DFT results

individual ruthenium atom adsorbed on Cu(100) with 1/4 ML of ruthenium embedded in the first atomic layer; RPBE (remark: not checked against measurements; the program warned about an electronic state; the slab's magnetism may be an artefact; the added element's arrangement is assumed); hopping diffusion barrier in the easiest direction: 1.013 eV
single Cu atom adsorbed on a two-monolayer pseudomorphic Cu film on Ru(0001); r²SCAN+rVV10 (remark: not checked against measurements; the added element's arrangement is assumed); hopping diffusion barrier in the easiest direction: 0.036 eV; barrier for exchange with a surface atom: 0.407 eV